First-principles data

With DFT-PBEsol, we obtain for a (110)-oriented surface of monoclinic AgTeSe4 (space group No. 13) (t_film = 7.9 Å) a work function of 4.96 eV.